Computed values

[DFT (r2SCAN)] PtCuAgAu (P4mm): main component Vzz of the EFG tensor at Cu = -0.48 ×10²¹ V/m², EFG asymmetry (Cu) = 0.00, magnitude of e²qQ/h at the Cu site = 2.54 MHz, highest pure quadrupole resonance frequency of copper = 1.27 MHz, main component Vzz of the EFG tensor at Ag = -2.55 ×10²¹ V/m², EFG asymmetry (Ag) = 0.00
[r2SCAN+rVV10] C10H8Br2CdI2N2 (P21/c, #14): main component Vzz of the EFG tensor at I = -21.4 ×10²¹ V/m², EFG asymmetry (I) = 0.14, magnitude of e²qQ/h at the I site = 357 MHz, highest pure quadrupole resonance frequency of iodine = 107 MHz, main component Vzz of the EFG tensor at Br = 76.8 ×10²¹ V/m², EFG asymmetry (Br) = 0.07
[DFT (r2SCAN)] Ba2ZnGa5 (Cmcm, #63): main component Vzz of the EFG tensor at Zn = 9.13 ×10²¹ V/m², EFG asymmetry (Zn) = 0.86, magnitude of e²qQ/h at the Zn site = 26.9 MHz, highest pure quadrupole resonance frequency of zinc = 7.28 MHz
[r2SCAN+rVV10] iron diselenide (Cmce, #64): main component Vzz of the EFG tensor at Fe = 7.39 ×10²¹ V/m², EFG asymmetry (Fe) = 0.14, main component Vzz of the EFG tensor at Se = 6.04 ×10²¹ V/m², EFG asymmetry (Se) = 0.89
[DFT (r2SCAN)] Ti2PtCu3 (Fddd): main component Vzz of the EFG tensor at Ti = 3.00 ×10²¹ V/m², EFG asymmetry (Ti) = 0.55, magnitude of e²qQ/h at the Ti site = 17.9 MHz, highest pure quadrupole resonance frequency of titanium = 3.71 MHz
[r2SCAN+rVV10] C12H30CdI10N6O6 (P-1, #2): main component Vzz of the EFG tensor at Cd = 2.09 ×10²¹ V/m², EFG asymmetry (Cd) = 0.77
[DFT (r2SCAN)] KHg2F7 (Cmmm, #65): main component Vzz of the EFG tensor at K = -1.19 ×10²¹ V/m², EFG asymmetry (K) = 0.70, magnitude of e²qQ/h at the K site = 1.74 MHz, highest pure quadrupole resonance frequency of potassium = 0.938 MHz
[DFT (r2SCAN)] CrNi2Ir (I-4m2, #119): main component Vzz of the EFG tensor at Cr = -1.40 ×10²¹ V/m², EFG asymmetry (Cr) = 0.86, magnitude of e²qQ/h at the Cr site = 5.07 MHz, highest pure quadrupole resonance frequency of chromium = 2.83 MHz
[DFT (r2SCAN)] LaCuAsF (P4/nmm): main component Vzz of the EFG tensor at La = 3.66 ×10²¹ V/m², EFG asymmetry (La) = 0.00, magnitude of e²qQ/h at the La site = 18.2 MHz, highest pure quadrupole resonance frequency of lanthanum = 3.91 MHz, main component Vzz of the EFG tensor at Cu = 0.26 ×10²¹ V/m², EFG asymmetry (Cu) = 0.00
[r2SCAN+rVV10] CaCl2-type CaBr2 (Pnnm): main component Vzz of the EFG tensor at Ca = -0.54 ×10²¹ V/m², EFG asymmetry (Ca) = 0.32, magnitude of e²qQ/h at the Ca site = 0.533 MHz, highest pure quadrupole resonance frequency of calcium = 0.113 MHz, main component Vzz of the EFG tensor at Br = -10.5 ×10²¹ V/m², EFG asymmetry (Br) = 0.49
[DFT (r2SCAN)] V2Ni6Rh (C2/m): main component Vzz of the EFG tensor at V = 0.51 ×10²¹ V/m², EFG asymmetry (V) = 0.34, magnitude of e²qQ/h at the V site = 0.639 MHz, highest pure quadrupole resonance frequency of vanadium = 0.135 MHz, main component Vzz of the EFG tensor at Rh = -11.1 ×10²¹ V/m², EFG asymmetry (Rh) = 0.01
[DFT (r2SCAN)] palladium diselenide (Pa-3, #205): main component Vzz of the EFG tensor at Se = 31.7 ×10²¹ V/m², EFG asymmetry (Se) = 0.00